{"compound": "Cr₃F₇", "space_group": "C2/c, #15", "method": "r2SCAN+U", "calculated Eg [eV]": 1.67}
{"compound": "AlLiSiI₃Br₅", "space_group": "P2₁3, #198", "method": "HSE06", "calculated Eg [eV]": 4.05}
{"compound": "ordered HfGe₀.₅Si₀.₅", "space_group": "P4̄m2, #115", "system": "no spin", "method": "r²SCAN", "calculated Eg [eV]": 0.07}
{"compound": "HgThPo₃", "space_group": "Cmcm, #63", "method": "r2SCAN+rVV10", "calculated Eg [eV]": 0.00}
{"compound": "PdRu₃Sr₂As₄", "space_group": "C222, #21", "method": "r²SCAN", "calculated Eg [eV]": 0.00}
{"compound": "ordered Cs₀.₂₅K₀.₇₅F", "space_group": "C2/m, #12", "method": "HSE06", "calculated Eg [eV]": 7.69}
{"compound": "GeBr₂Cl", "space_group": "C2/m, #12", "method": "HSE06", "calculated Eg [eV]": 3.97}
{"compound": "Cd₃NaSeI₅", "space_group": "Cm, #8", "method": "HSE06", "calculated Eg [eV]": 2.51}
{"compound": "Ba(OH)Cl·2H₂O", "space_group": "P4/nmm, #129", "method": "HSE06", "calculated Eg [eV]": 5.89}
{"compound": "NaCs₂I", "space_group": "R3̄m, #166", "method": "HSE06", "calculated Eg [eV]": 0.00}
{"compound": "CsRbAu2Cl6", "space_group": "I-4m2", "method": "r2SCAN+rVV10", "calculated Eg [eV]": 0.43}
{"compound": "BeP₂O₆", "space_group": "Fdd2, #43", "method": "DD-r2SCANH", "calculated Eg [eV]": 11.20}
{"compound": "KLa(CO3)2", "space_group": "I-42d", "method": "HSE06", "calculated Eg [eV]": 6.58}
{"compound": "LuRbO₂", "space_group": "R3̄m, #166", "method": "HSE06", "calculated Eg [eV]": 5.04}
{"compound": "RbBF₄", "space_group": "P4₂/nmc, #137", "method": "evGW0", "calculated Eg [eV]": 13.32}
{"compound": "Sr₃Si₂O₇", "space_group": "I4/mmm, #139", "method": "PBE", "calculated Eg [eV]": 3.48}